Calculated properties

When monoclinic (P21/c) Hf0.5Zr0.5O2 with Ba on 3.12% of the cation sites and compensating vacancies on 1.56% of the O sites (clamped to the polar phase's (111) plane at 0% biaxial strain, in its own lowest orientation, one quasi-random Zr16Hf15BaO63 cell) is calculated with HSE06 on r2SCAN+rVV10 geometries (remark: not checked against measurements; the monoclinic phase is strongly distorted), the highest filled level relative to the polar Pca21 film's (aligned at the anions) is 0.07 eV and the lowest empty level relative to the polar Pca21 film's (aligned at the anions) is -0.15 eV.

When the nonpolar orthorhombic Pbcn polymorph of HfO₂ at cation fractions of 6.25% Y and 6.25% Ta (clamped to the polar phase's (001) plane at 0% biaxial strain, in its own lowest orientation, one quasi-random Hf28Y2Ta2O64 cell) is calculated with HSE06 on r2SCAN+rVV10 geometries (remark: not checked against measurements), the highest filled level relative to the polar Pca21 film's (aligned at the anions) is -0.33 eV and the lowest empty level relative to the polar Pca21 film's (aligned at the anions) is 0.10 eV.

When the antipolar Pbca phase of HfO₂ with 3.12% of anion sites occupied by N and 1.56% of O sites left vacant for charge compensation (clamped to the polar phase's (001) plane at -2% biaxial strain, in its own lowest orientation, Hf32O61N2 cell) is calculated with HSE06 on r2SCAN+rVV10 geometries (remark: not checked against measurements), the highest filled level relative to the polar Pca21 film's (aligned at the anions) is 0.08 eV and the lowest empty level relative to the polar Pca21 film's (aligned at the anions) is -0.06 eV.

We ran HSE06 on r2SCAN+rVV10 geometries on strontium-doped Hf₀.₅Zr₀.₅O₂, monoclinic P21/c polymorph, 3.12% cation-site substitution, 1.56% of O sites vacant as compensation (clamped to the polar phase's (001) plane at +3% biaxial strain, in its own lowest orientation, one quasi-random Zr16Hf15SrO63 cell) (remark: not checked against measurements) and found that its highest filled level relative to the polar Pca21 film's (aligned at the anions) is -0.05 eV and its lowest empty level relative to the polar Pca21 film's (aligned at the anions) is 0.35 eV.

When t-Hf₀.₅Zr₀.₅O₂:Be (P42/nmc) with 3.12% Be on the cation sublattice and 1.56% charge-compensating V_O on the O sublattice (clamped to the polar phase's (001) plane at 0% biaxial strain, in its own lowest orientation, one quasi-random Zr16Hf15BeO63 cell) is calculated with HSE06 on r2SCAN+rVV10 geometries (remark: not checked against measurements; the tetragonal cell is distorted, and is tetragonal only on average), the highest filled level relative to the polar Pca21 film's (aligned at the anions) is -0.12 eV and the lowest empty level relative to the polar Pca21 film's (aligned at the anions) is 0.13 eV.

We ran HSE06 on r2SCAN+rVV10 geometries on polar Pca2₁ HfO₂ containing Gd on 6.25% of cation sites together with compensating O-site vacancies on 1.56% of O sites (clamped to the polar phase's (001) plane at +1% biaxial strain, in its own lowest orientation, one quasi-random Hf30Gd2O63 cell) (remark: not checked against measurements; 4f levels left out) and found that its highest filled level relative to the polar Pca21 film's (aligned at the anions) is -0.01 eV and its lowest empty level relative to the polar Pca21 film's (aligned at the anions) is 0.02 eV.

We ran HSE06 on r2SCAN+rVV10 geometries on t-ZrO₂:In (P42/nmc) with 6.25% In on the cation sublattice and 1.56% charge-compensating V_O on the O sublattice (clamped to the polar phase's (111) plane at +2% biaxial strain, in its own lowest orientation, one quasi-random Zr30In2O63 cell) (remark: not checked against measurements; the tetragonal cell is distorted, and is tetragonal only on average) and found that its highest filled level relative to the polar Pca21 film's (aligned at the anions) is -0.02 eV and its lowest empty level relative to the polar Pca21 film's (aligned at the anions) is 0.08 eV.

When aluminum-doped HfO₂, monoclinic P21/c polymorph, 12.5% cation-site substitution, 3.12% of O sites vacant as compensation (clamped to the polar phase's (111) plane at -2% biaxial strain, in its own lowest orientation, one quasi-random Hf28Al4O62 cell) is calculated with HSE06 on r2SCAN+rVV10 geometries (remark: not checked against measurements; a more distorted form of the stress-free polar phase is lower), the highest filled level relative to the polar Pca21 film's (aligned at the anions) is 0.01 eV and the lowest empty level relative to the polar Pca21 film's (aligned at the anions) is -0.02 eV.

We ran HSE06 on r2SCAN+rVV10 geometries on antipolar orthorhombic (Pbca) HfO₂ doped with 6.25 cat.% La, charge-compensated by oxygen vacancies on 1.56% of the O sites (clamped to the polar phase's (001) plane at +2% biaxial strain, in its own lowest orientation, one quasi-random Hf30La2O63 cell) (remark: not checked against measurements) and found that its highest filled level relative to the polar Pca21 film's (aligned at the anions) is 0.00 eV and its lowest empty level relative to the polar Pca21 film's (aligned at the anions) is 0.29 eV.

We ran HSE06 on r2SCAN+rVV10 geometries on polar Pca2₁ ZrO₂ containing Ga on 6.25% of cation sites together with compensating O-site vacancies on 1.56% of O sites (clamped to the polar phase's (111) plane at +3% biaxial strain, in its own lowest orientation, one quasi-random Zr30Ga2O63 cell) (remark: not checked against measurements; the polar phase is strongly distorted; the best-oriented polar phase is strongly distorted) and found that its highest filled level relative to the polar Pca21 film's (aligned at the anions) is 0.00 eV and its lowest empty level relative to the polar Pca21 film's (aligned at the anions) is 0.00 eV.

When Hf₀.₅Zr₀.₅O₂ with the tetragonal P42/nmc structure (clamped to the polar phase's (101) plane at -2% biaxial strain, in its own lowest orientation, one quasi-random Hf16Zr16O64 cell) is calculated with HSE06 on r2SCAN+rVV10 geometries (remark: not checked against measurements), the highest filled level relative to the polar Pca21 film's (aligned at the anions) is -0.08 eV and the lowest empty level relative to the polar Pca21 film's (aligned at the anions) is 0.12 eV.

We ran HSE06 on r2SCAN+rVV10 geometries on La- and Ta-codoped o-ZrO₂ (Pca2₁), La at 6.25% and Ta at 6.25% of the cation sublattice (clamped to the polar phase's (001) plane at +2% biaxial strain, in its own lowest orientation, one quasi-random Zr28La2Ta2O64 cell) (remark: not checked against measurements) and found that its highest filled level relative to the polar Pca21 film's (aligned at the anions) is 0.00 eV and its lowest empty level relative to the polar Pca21 film's (aligned at the anions) is 0.00 eV.

When antipolar orthorhombic (Pbca) Hf0.5Zr0.5O2 with N on 3.12% of the anion sites and compensating vacancies on 1.56% of the O sites (clamped to the polar phase's (001) plane at -2% biaxial strain, in its own lowest orientation, one quasi-random Hf16Zr16O61N2 cell) is calculated with HSE06 on r2SCAN+rVV10 geometries (remark: not checked against measurements), the highest filled level relative to the polar Pca21 film's (aligned at the anions) is 0.09 eV and the lowest empty level relative to the polar Pca21 film's (aligned at the anions) is -0.01 eV.

We ran HSE06 on r2SCAN+rVV10 geometries on polar Pca2₁ HfO₂ containing Lu on 6.25% of cation sites together with compensating O-site vacancies on 1.56% of O sites (clamped to the polar phase's (111) plane at 0% biaxial strain, in its own lowest orientation, one quasi-random Hf30Lu2O63 cell) (remark: not checked against measurements) and found that its highest filled level relative to the polar Pca21 film's (aligned at the anions) is 0.00 eV and its lowest empty level relative to the polar Pca21 film's (aligned at the anions) is 0.00 eV.

We ran HSE06 on r2SCAN+rVV10 geometries on antipolar orthorhombic (Pbca) HfO₂ doped with 6.25 cat.% Sc, charge-compensated by oxygen vacancies on 1.56% of the O sites (clamped to the polar phase's (111) plane at -3% biaxial strain, in its own lowest orientation, one quasi-random Hf30Sc2O63 cell) (remark: not checked against measurements) and found that its highest filled level relative to the polar Pca21 film's (aligned at the anions) is -0.12 eV and its lowest empty level relative to the polar Pca21 film's (aligned at the anions) is 0.14 eV.

When monoclinic (P21/c) ZrO2 with N on 3.12% of the anion sites and compensating vacancies on 1.56% of the O sites (clamped to the polar phase's (001) plane at -2% biaxial strain, in its own lowest orientation, Zr32O61N2 cell) is calculated with HSE06 on r2SCAN+rVV10 geometries (remark: not checked against measurements), the highest filled level relative to the polar Pca21 film's (aligned at the anions) is 0.06 eV and the lowest empty level relative to the polar Pca21 film's (aligned at the anions) is 0.07 eV.

When antipolar orthorhombic (Pbca) HfO₂ doped with 6.25 cat.% Ba, charge-compensated by oxygen vacancies on 3.12% of the O sites (clamped to the polar phase's (111) plane at -2% biaxial strain, in its own lowest orientation, one quasi-random Hf30Ba2O62 cell) is calculated with HSE06 on r2SCAN+rVV10 geometries (remark: not checked against measurements), the highest filled level relative to the polar Pca21 film's (aligned at the anions) is -0.12 eV and the lowest empty level relative to the polar Pca21 film's (aligned at the anions) is 0.16 eV.

When t-ZrO₂:Sc (P42/nmc) with 12.5% Sc on the cation sublattice and 3.12% charge-compensating V_O on the O sublattice (clamped to the polar phase's (111) plane at 0% biaxial strain, in its own lowest orientation, one quasi-random Zr28Sc4O62 cell) is calculated with HSE06 on r2SCAN+rVV10 geometries (remark: not checked against measurements; the polar phase is strongly distorted), the highest filled level relative to the polar Pca21 film's (aligned at the anions) is -0.16 eV and the lowest empty level relative to the polar Pca21 film's (aligned at the anions) is 0.28 eV.